Computed values

compound, system, theory, remark, result
gaseous AlFBr2, name: dibromofluoroaluminium, binary-encounter-Bethe (BEB) theory on G0W0 levels//ωB97X-D3(BJ), this method missed its lab check, peak total electron-impact ionization cross section 11.4 Å²
gaseous Os(OH)2, name: dihydroxoosmium, binary-encounter-Bethe (BEB) theory on G0W0 levels//ωB97X-D3(BJ), not checked against measurements; a ground state's spin is unsure, peak total electron-impact ionization cross section 10.8 Å²; electron energy at the peak of the ionization cross section 77 eV